DFT results

| formula | space group | case | functional | remark | magnetic moment [μB/atom] | experiment |
|---|---|---|---|---|---|---|
| Ni$_4$Fe$_2$GeSi | P4/mmm, #123 | +2% biaxial strain parallel to (001) | DFT-LDA | - | 0.65 | - |
| MnFeNi6 | P4/mmm | - | r2SCAN meta-GGA | - | 1.37 | - |
| Li4FeF7 | F-43m | - | r2SCAN meta-GGA | - | 0.42 | - |
| NiAg | P4/mmm, #123 | +2.4% [001] uniaxial strain, lateral dimensions fixed | DFT (PBEsol) | - | 0.15 | - |
| Co$_7$Mo$_3$W$_3$ | R3m, #160 | +1% strain applied along the [0001] axis | DFT (PBEsol) | - | 0.14 | - |
| CuAgEu$_2$As$_2$ | P$\bar{6}$m2, #187 | lattice fixed to that of Eu$_2$AgCuP$_2$ | DFT (PBEsol) | - | 2.34 | - |
| NiV$_3$Li$_3$O$_8$ | C2, #5 | - | PBE+U | - | 0.40 | - |
| SnV$_2$Mg$_5$Cs$_2$ | I4/mmm, #139 | - | DFT (PBE) | - | 0.00 | - |
| cubic ReK$_2$Br$_6$ | - | -2% biaxial strain parallel to (111) | DFT (PBE) | not the ground state | 0.33 | - |
| Ge$_2$Cr$_2$O$_5$ | P$\bar{3}$m1, #164 | - | MS2 | - | 0.53 | - |
| AlCo$_2$Ti | P4/mmm, #123 | -1.5% strain applied along the [001] axis | r2SCAN meta-GGA | - | 0.25 | unstrained AlCo2Ti (Heusler): saturation moment per atom = 0.185 μB |
| Ni$_2$PtCo | P2/m, #10 | - | r²SCAN+rVV10 | - | 0.96 | - |
| MnTe | P6$_3$/mmc, #194 | under 6 GPa | HSEsol | - | 0.00 | - |
| NiCo$_2$Ir | P3m1, #156 | - | r2SCAN meta-GGA | - | 1.29 | - |
| NiFeB$_2$ | I$\bar{4}$m2, #119 | +1.2% biaxial strain parallel to (100) | vdW-DF-C09 | - | 0.27 | - |
| Al$_2$MnB$_6$ | C2/m, #12 | - | DFT (PBE) | - | 0.23 | - |
| Sb$_2$MnFeO$_6$ | R3, #146 | - | DFT (PBEsol) | - | 0.10 | - |
| AsVSe$_4$ | P$\bar{6}$m2, #187 | lattice fixed to that of SbVSe$_4$ | DFT-LDA | - | 0.15 | - |
| CoRu$_7$ | Im$\bar{3}$m, #229 | lattice fixed to that of Fe$_7$Co | DFT (PBE) | - | 0.28 | - |
| PtRuMn$_6$O$_2$ | P4/mmm, #123 | - | DFT (PBE) | - | 1.94 | - |
| Ce$_2$SiGe | Pmn2$_1$, #31 | - | DFT-LDA | - | 0.19 | - |
| MnS | Fm$\bar{3}$m, #225 | under 2 GPa | DFT (PBE) | - | 2.20 | - |
| MnBr$_2$ | C2/m, #12 | under +3% shear between [010] and [001] | rev-vdW-DF2 | - | 0.00 | - |
| VO$_2$(R) | - | alternating spin-up and spin-down (101) planes | DFT-LDA | - | 0.00 | - |